Computed values

1. Sn2F3Br (space group Cmcm, no. 63): SOGGA mean electronic relative permittivity 4.377, long-wavelength refractive index (mean over directions) 2.092
2. B2PSb (space group R3m, no. 160): r2SCAN50 calculated band gap 2.96 eV
3. Hg2Cd3SSe4 (space group Imm2, no. 44): PET-OMat-S (machine-learned potential) (remark: without LO-TO splitting) top optical phonon 247 cm-1
4. Ni4GeSi (space group P4mm, no. 99): DFT-r2SCAN lattice constant a 3.445 Å, lattice constant c 5.902 Å, density 7.954 g/cm³, mean distance to the nearest neighbour 2.259 Å
5. intermetallic Zr2PdAl3 (space group R-3m, no. 166): DFT-HSE06 energy of formation -0.78 eV/atom
6. intermetallic TiAgGa (space group Amm2, no. 38): MS-B86bl volume 16.3 Å³/atom
7. intermetallic TiCrRu5Ir (space group Amm2, no. 38): DFT-PBEsol longitudinal speed of sound in a polycrystal 6.372 km/s, transverse speed of sound in a polycrystal 3.501 km/s, elastic Debye temperature 488.7 K
8. Ga3BNAs3 (space group Cm): rev-vdW-DF2 (remark: doubtful: it includes the strain energy of another functional's geometry) energy of formation -0.07 eV/atom
9. scandium gallium nitride (Sc2GaN3) (space group C2/c, no. 15): DD-r2SCANH calculated band gap 2.12 eV
10. lithium copper indium telluride (LiCuIn2Te4) (space group I-42m, no. 121): r2SCAN+D3(BJ)-ATM (remark: doubtful) mean electron mass 0.11 m_e
11. intermetallic FeCo3Pd2 (space group P2/m, no. 10), on the lattice of FeCo3Ni2: PET-OMat-S (machine-learned potential) (remark: without LO-TO splitting) top optical phonon 350 cm-1
12. calcium gold boride (Ca2AuB) (space group R3m, no. 160): DFT-PBEsol resistivity times mean free path, ρλ (mean over directions) 17.59 10⁻¹⁶ Ω m², resistivity times mean free path, ρλ (in the basal plane) 14.44 10⁻¹⁶ Ω m², Poisson's ratio (Hill average) 0.326, longitudinal speed of sound in a polycrystal 3.019 km/s, transverse speed of sound in a polycrystal 1.535 km/s, elastic Debye temperature 176.1 K
13. beryllium cadmium selenide (BeCd2Se3) (space group P3m1, no. 156): DFT-r2SCAN volume 24.8 Å³/atom
14. copper, +1% uniaxial strain along [001]: r2SCAN+D3(BJ)-ATM resistivity times mean free path, ρλ (in the basal plane) 6.534 10⁻¹⁶ Ω m², resistivity times mean free path, ρλ (along c) 6.510 10⁻¹⁶ Ω m², energy relative to the unstrained cell 0.220 meV/atom, uniaxial stress, positive in tension 0.715 GPa
15. gallium mononitride, +1% biaxial strain in the (10-10) plane: WC energy relative to the unstrained cell 2.795 meV/atom, mean in-plane stress, positive in tension 3.832 GPa
16. PdCoO2 delafossite, +1.6% biaxial strain in the (10-10) plane: DFT-r2SCAN density of states within about 0.2 eV of the Fermi level 0.138 states/eV per atom, energy relative to the unstrained cell 7.526 meV/atom, mean in-plane stress, positive in tension 7.357 GPa
17. SiSSe (space group Cc, no. 9), on the lattice of GeSSe: HSE06+BSE binding energy of the lowest direct exciton 0.474 eV, energy of the lowest bright exciton 3.350 eV, refractive index at 589 nm with excitons 2.563
18. intermetallic MgHfZrPd (space group P4mm, no. 99): r2SCAN+SOC volume 19.9 Å³/atom
19. intermetallic Nb2Mo3 (space group R-3m, no. 166), at 6 GPa: TM density of states within about 0.2 eV of the Fermi level 0.565 states/eV per atom
20. BaAu2O2 (space group I41/amd): DFT-r2SCAN lowest optical phonon at the zone centre (negative if imaginary) 27.50 cm⁻¹
21. D019 MoIr3, +1.2% biaxial strain in the (11-20) plane: DFT-r2SCAN lowest optical phonon at the zone centre (negative if imaginary) 97.41 cm⁻¹
22. Al2NP (space group R3m, no. 160), -1.5% biaxial strain in the (0001) plane: DFT-HSE06 calculated band gap 0.18 eV
23. NaBaAgSnS4 (space group I-4): DFT-r2SCAN mean electron mass 0.33 m_e
24. lithium tin chloride (LiSn2Cl5) (space group P1, no. 1): DFT-PBEsol elastic Debye temperature 157.6 K
25. BaSrBiSbO6 (space group Cm, no. 8): RS-DDH calculated smallest direct gap 4.440 eV
26. LuZnPO (space group R-3m, no. 166), -2.4% uniaxial strain along [1-100], other dimensions held: DFT-r2SCAN mean distance to the nearest neighbour 2.262 Å, shortest distance from P to its first shell of neighbours 2.320 Å, longest distance from P to its first shell of neighbours 2.534 Å
27. KNa2Au3SbP (space group R3m): PET-OMat-S+D3(BJ) (machine-learned potential) energy of formation -0.40 eV/atom
28. beryllium zinc oxide (BeZn3O4) (space group I-42m, no. 121), at 7.5 GPa: DFT-HSE06 calculated smallest direct gap 3.509 eV
29. scheelite-type BaWO4 (space group I41/a), started as C2/c: DFT-r2SCAN energy of formation -2.88 eV/atom; vs measured: formation enthalpy = -402 kcal/mol (298 K)
30. AuO2F6 (space group P-1), at 1 GPa: HSE12s net moment 0.11 μB/atom
31. BaSrBiTaO6 (space group Cm, no. 8): DFT-r2SCAN (remark: without LO-TO splitting) top optical phonon 768 cm-1
32. zinc silicon nitride (space group P3m1, no. 156): mTASK mean electron mass 0.26 m_e